Within HSE06, the Ge_{C}-C_{i} associate in cubic diamond (C) (charge -1, spin 1/2, about Cs symmetry, nucleus: C with 4 C at 1.38 to 1.55 Å, 1.38 Å from the atom with the most spin) is found to have an isotropic ¹³C hyperfine coupling a of -24.0 MHz, an axial ¹³C hyperfine coupling b (A∥ = a + 2b) of -1.72 MHz, a net spin on the atom (in its Voronoi cell) of 0.003 electrons, a net s spin on the atom (in its PAW sphere) of -0.004 electrons and a net p spin on the atom (in its PAW sphere) of -0.015 electrons.
gaseous BBrI (name: bromoiodoboron) was studied in binary-encounter-Bethe (BEB) theory on G0W0 levels//ωB97X-D3(BJ) (remark: this method missed its lab check), where its peak total electron-impact ionization cross section equals 11.6 Å².
An O atom (bonded to 3 Ga; 3.67 Å from the defect) at interstitial H (charge -1; as H on metal; nearest metals Ga at 1.7 Å, Ga at 1.8 Å, Ga at 2.6 Å, Ga at 2.9 Å and Ga at 3.2 Å) in amorphous Ga2O3 was studied in LAK on r2SCAN geometries (remark: such values missed their lab check; a learned potential made the glass; usually not the lowest form at this charge), where its quadrupole coupling C_Q of ¹⁷O equals 4.87 MHz.
Within HSE06, a silicon vacancy (V_Si) in the vicinity of the Si(001)-Si2N2O interface (5.2 Å into the Si from interface 1, at a site bonded to 4 Si) (remark: one site in one model; one charge is only metastable; this method missed its lab check) is found to have a transition level above valence band of Si (+2/0) of -0.19 eV, a transition level below conduction band of Si (+2/0) of 1.31 eV, a transition level above valence band of amorphous Si2N2O (+2/0) of 1.30 eV and a transition level below conduction band of amorphous Si2N2O (+2/0) of 3.71 eV.
Within HSE06 on r2SCAN geometries, an O atom (bonded to 3 Ga; 3.23 Å from the defect) at an O vacancy holding one H (charge +1; as H on metal; the missing O was bonded to 1 In and 2 Ga; nearest metals Ga at 1.9 Å, Ga at 2.1 Å, In at 2.2 Å, Ga at 3.6 Å and Ga at 3.6 Å) in amorphous In-Ga oxide (In:Ga = 1:5) (remark: such values missed their lab check; a learned potential made the glass) is found to have a quadrupole coupling C_Q of ¹⁷O of 5.44 MHz.
Within RPBE on rescaled r2SCAN geometries, a freestanding (10-10) thin film (t = 1.17 nm) of Pt2Al3 intermetallic (P-3m1, No. 164) (10 atomic layers, both faces Al-terminated, 300 K, current along [0001]) (remark: not checked against measurements) is found to have a ballistic conductance per width of 3.60 G₀/nm, a ballistic conductance per cross-sectional area of 0.236 ×10¹⁵ S/m², a ratio to the bulk's ballistic conductance per area of 0.731 and a ratio to the bulk's conductivity (at the same constant relaxation time) of 0.583.
Within rev-vdW-DF2 on r2SCAN+rVV10 geometries, the reaction As-Se + H2 → As-H + H-Se of one molecule with one As-Se bond in a-As2Se3 (at one 2.42 Å bond picked as typical, with the attacked As bonded to 3 Se, and the leaving Se to 2 As at an angle of 91° to the bond) (remark: not checked against measurements; a learned potential made the glass) is found to have an energy of the molecule beside the bond before it reacts (relative to the free gas and the empty glass) of 0.09 eV.
One impact of a neutral 75 eV Ar atom on rearranged form of bare β-Si3N4(0001) (incident along the normal, aimed at a point 0.1 Å from the highest Si atom, on a line that passes 0.10 Å from Si 0.6 Å below the top and 1.66 Å from N at the top, slab at 0 K, depths below the host's highest atom, negative above it) was studied in r2SCAN molecular dynamics (remark: the slab is thin for this impact; one trajectory, not a mean), where its depth of the projectile (at 34.6 fs) equals -0.21 Å, its depth of the projectile (at 61 fs) equals -0.68 Å, its depth of the projectile (at 84.7 fs) equals -1.22 Å, its depth of the projectile (at 108.2 fs) equals -1.81 Å and its depth of the projectile (at 130.5 fs) equals -2.39 Å.
Al(CH3)2* on Ti-precovered Al-terminated γ-TiAl(110) (19.0 Ti per nm²) (1.37 nm² cell) was studied in rev-vdW-DF2 (remark: the surface itself rearranges; the layer rearranges into a lower form than its reference; an adsorbed state may be short-lived), where its shortest bond from adsorbate Al to surface Ti equals 2.64 Å, its shortest bond from adsorbate C to surface Ti equals 2.32 Å, its shortest bond from adsorbate H to surface Ti equals 2.13 Å, its longest Al-C bond length within the adsorbate equals 2.39 Å and its longest C-H bond length within the adsorbate equals 1.13 Å.
a silicon vacancy (V_Si) in the vicinity of the Si(001)-Al2O3 interface (4.6 Å into the Si from interface 2, the lower (001) face of Si against Al2O3, at a site bonded to 4 Si) was studied in TASK (remark: one site in one model; a nearby site is lower; a lower state of another sort isn't counted; the same calculation in HSE06 missed its lab check), where its effective correlation energy U (charge 0) equals 1.13 eV.
Within RPBE, a regular Si-Si bond near the SiO2/relaxed Si0.5Ge0.5(001) interface (0.7 Å into the Si0.5Ge0.5 from interface 2, total charge 0, reaction: Si-Si + H2O → Si-OH + H-Si) (remark: one path at one site in one model; not checked against measurements) is found to have a forward barrier of 1.62 eV, a reverse barrier of 1.34 eV and a reaction energy (final less initial state) of 0.28 eV.
Within PBEsol ΔSCF on r2SCAN+rVV10 geometries, a C atom (in C4H13N2Si; bonded to 3 H and N; C-N 1.50 Å; one of 2 alike) of the adsorbed product of the step O-H* + SiH(NMe2)3 → O-SiH(NMe2)2* + HNMe2 on chlorinated alpha-Al2O3 (0001) with 5.1 terminal Cl per nm² plus 5.1 bridging OH per nm² (coverage 0.73 per nm²) (remark: not checked against measurements; the product may have lower forms) is found to have a core-level C 1s binding-energy shift (relative to C bonded to 3 H and N in gaseous SiH(NMe2)3) of 1.21 eV.
Within HSE06, N interstitial defect near the interface between SiO2 and the underlying Si3N4 (3.1 Å into the amorphous Si3N4 from interface 1, bonded to 1 N + 2 Si at charge +1, bonded to 3 Si at charge -3) (remark: one site in one model; this method missed its lab check) is found to have an isotropic N-14 hyperfine coupling of the atom with the most spin (charge state -2) of 36.2 MHz.
A Cl atom (bonded to Si, and to Zr of the surface; Cl-Si 2.15 Å, Cl-surface Zr 2.81 Å) of intact adsorbed SiHCl3 on clean monoclinic ZrO2(-111) slab (coverage 0.75 per nm²) was studied in PBEsol ΔSCF on r2SCAN+rVV10 geometries (remark: not checked against measurements; at best metastable, as a reacted form is lower), where its core-level Cl 2p3/2 binding-energy shift (relative to Cl bonded to Si in gaseous SiHCl3) equals -1.65 eV.
Within RPBE//rev-vdW-DF2, the reaction Co(CH2CHCH2)(CO)3* → Co(CH2CHCH2)(CO)2* + CO* on Si-terminated CoSi2(111) precovered with 2.7 N(CH3)2 per nm² (1.49 nm² cell) (remark: the path may rise further; any barrier to entering the layer is left out; only an estimate, as no saddle converged) is found to have an energy of the transition state relative to the gas-phase reactant of 1.58 eV.
Within r2SCAN+rVV10 on r2SCAN geometries, an extra Ta atom in fluorosilicate glass (SiOF) with 7% F (charge +1, Fermi level at mid-gap, mean over cells' lowest sites) (remark: not checked against measurements; the glass is a bond-switching model) is found to have a solution energy (against bulk Ta) of 3.74 eV and a solution energy (against a free Ta atom) of -4.56 eV.
Within binary-encounter-Bethe (BEB) theory on G0W0 levels//ωB97X-D3(BJ), gaseous Si(NHtBu)2 (name: bis(tert-butylamido)silicon) (remark: this method missed its lab check) is found to have a peak total electron-impact ionization cross section of 32.5 Å².
a free-standing (001) film of 6 cation layers cut from polar orthorhombic (Pca21) ZrO2 (polar axis c, 1×2 cell, with 2 × (OH⁻ added on the positive face and H⁺ added on the negative face), doped with 1 La for Zr and 1 interstitial H per 53 Å² cell, dopants in the outermost cation layer at the polarization's positive face) was studied in PBEsol on r2SCAN+rVV10 geometries (remark: not checked against measurements), where its solution energy (taking up hexagonal La2O3 and H2O and giving off monoclinic ZrO2) equals -1.571 eV per La.
Within r2SCAN+rVV10, a 5-atom Mg cluster adsorbed on H-passivated Si(100)-2×1, one H bonded to every dimer atom (lowest form found, unreacted with the surface) (remark: this method missed its lab check; a larger cell may hold a lower, longer shape; rests on an intact structure that is metastable against reacting with the surface) is found to have an energy per atom relative to the bulk metal of 1.20 eV, a binding energy per atom against free atoms (positive if bound) of 0.62 eV and an energy to split into adsorbed clusters of 3 and 2 atoms of 0.59 eV.
An O atom (bonded to 1 In and 2 Zn; 2.82 Å from the defect) at an O vacancy with one H 3.1 Å away (charge -1; as H on metal; the missing O was bonded to 1 In, 1 Ga and 2 Zn; the metals nearest to the vacant site are In at 1.7 Å, In at 2.1 Å, Zn at 2.2 Å, Ga at 2.7 Å and Zn at 3.2 Å) in amorphous In-Ga-Zn oxide (In:Ga:Zn = 1:1:2) was studied in r2SCAN (remark: such values missed their lab check; a learned potential made the glass; metals trap two of the electrons, and in HSE06 such forms are almost never as stable as charge +1; includes a lasting rearrangement of the glass), where its quadrupole coupling C_Q of ¹⁷O equals 4.12 MHz and its field-gradient asymmetry η equals 0.55.
Within ωB97M-V/SMD//B3LYP-D4, Si nitride Si-N scission by H3PO4 (SiF3-NHSiH3 cluster, aqueous phase) (6 further explicit waters, etchant at 1 mol/L, an alternative to the lowest path found, associative path) (remark: this method missed its lab check; rough, as a constrained structure stands in for a saddle; ωB97M-V's Si-N barriers are far below those from measured etch rates) is found to have a Gibbs energy barrier at 25 °C (largest rise from the reactants or any minimum reached first) of 45.7 kJ/mol.
Within r2SCAN on HSE06 geometries, the C_{B}-O_{N} associate in BN (F-43m, No. 216) (charge +1, spin 1/2, about C3v symmetry, nucleus: N with 1 C at 1.44 Å and 3 B at 1.58 to 1.60 Å, 1.44 Å from the atom with the most spin, mean of 3 alike) is found to have a quadrupole coupling eQVzz/h of ¹⁴N of 2.53 MHz and a net spin on the atom (in its Voronoi cell) of 0.014 electrons.
C GB diffusion in fcc Ir (along the Σ7 (321)[-111] symmetric tilt GB) was studied in PBEsol (remark: the same calculation in r2SCAN missed its lab check), where its activation energy including any defect formation (along [-111]) equals 0.67 eV, its activation energy including any defect formation (along [1-45]) equals 1.05 eV, its activation energy in the easiest direction minus the bulk's equals -1.06 eV and its activation energy in the easiest direction minus the bulk's, plus the segregation energy equals -2.44 eV.
the elementary step CH3CH2I* → CH2CH2I* + H* on CO-covered Rh(111) with 9.9 preadsorbed CO per nm² (1.01 nm² cell) was studied in rev-vdW-DF2 (remark: this method missed its lab check on clean surfaces' barriers), where its activation barrier from the adsorbed reactant equals 1.31 eV, its reverse activation barrier from the separately adsorbed products equals 0.44 eV, its energy of the transition state relative to the gas-phase reactant equals 0.43 eV and its energy of the transition state less that on the clean surface, both relative to the gas equals 1.58 eV.
Within HSE06, B on Si's site next to Zr on Si's site in alpha-quartz SiO2 (P3221) (charge 0, spin 1/2, about C1 symmetry, nucleus: O with 1 B at 1.49 Å and 1 Si at 1.64 Å, 2.09 Å from the atom with the most spin) is found to have a net p spin on the atom (in its PAW sphere) of 0.325 electrons.
Within r2SCAN+rVV10, an unsupported (110) slab of rutile SnO2 (space group P42/mnm) containing 6 cation layers (2×1 cell, bare, doped with 2 Al for Sn and 1 O vacancy per 43 Å² cell, dopants in the second cation layer) (remark: not checked against measurements) is found to have a solution energy (taking up corundum and giving off rutile SnO2) of 1.238 eV per Al and a change on doping in the vacuum-level step (face near the dopants minus far face) of 0.05 eV.
Within HSE06, an added S atom (bonded to 3 In at 2.47 to 2.58 Å and 1 Zn at 2.56 Å; 1.5 Å into the amorphous InGaZnO4 from the interface) at an O vacancy with added S (charge 0; 1.5 Å into the amorphous InGaZnO4 from the interface) in a stack of amorphous SiO2 film on amorphous InGaZnO4 (remark: one small model of the interface) is found to have an intrinsic-atomic-orbital (IAO) charge of S (ground state) of -0.45 e.
Within r2SCAN + transition-state theory, H_i in a-In-Ga-Zn-O (In:Ga:Zn = 3:1:2) (168-atom sample no. 3) (remark: a learned potential made the glass; the activation energy is too high, to judge by measurements; corrected for the glass's own relaxation) is found to have an activation energy of the defect's diffusivity (charge +1, 100 to 400 °C) of 1.06 eV and a log10 of the diffusivity's Arrhenius prefactor in cm²/s (charge +1, 100 to 400 °C) of -2.5.
Within LAK on r2SCAN geometries, an O atom (bonded to 2 In and 2 Zn; 2.55 Å from the defect) at interstitial H (charge -1; as a hydroxyl; nearest metals Ga at 2.4 Å, Zn at 2.5 Å, In at 2.6 Å, Zn at 2.8 Å and Zn at 2.8 Å) in a-In–Ga–Zn–O with cation ratio In:Ga:Zn = 1:3:2 (remark: such values missed their lab check; a learned potential made the glass; metals trap two of the electrons, and in HSE06 such forms are almost never as stable as charge +1) is found to have a quadrupole coupling C_Q of ¹⁷O of -1.39 MHz.
Within ωB97M-V//r2SCAN+rVV10, the reaction Ca* + SiF4(g) → [1 Si in Ca's place, with 2 F adsorbed]* + CaF2(g) at a top Ca atom (originally bonded to 5 O) on pristine CaO(100) surface (1.37 nm² cell) (remark: not checked against measurements) is found to have a reaction energy of the conversion of 0.46 eV.
Within r2SCAN+rVV10, the reaction La-O + H2S → La-SH + H-O of one molecule with one La-O bond in amorphous La2Si2O7 (at one 2.43 Å bond picked as typical, with the attacked La bonded to 6 O, and the leaving O to 1 Si and 2 La at angles of 116° and 136° to the bond, before the molecule comes) (remark: a learned potential made the glass) is found to have a Bader charge of the attacked La of 2.23 e and a Bader charge of the leaving O of -1.54 e.
Within ωB97X-D3(BJ), the gas-phase ligand exchange AlH(CH3)2 + Al(N(CH3)2)3 → Al(N(CH3)2)(CH3)2 + AlH(N(CH3)2)2 is found to have a Al-N distance (new bond in the first product) of 1.78 Å, a Al-N Mayer bond order (new bond in the first product) of 1.14, a Hirshfeld charge on the Al in the first product of 0.57 e, a Al-H distance (new bond in the second product) of 1.58 Å, a Al-H Mayer bond order (new bond in the second product) of 0.98 and a Hirshfeld charge on the Al in the second product of 0.53 e.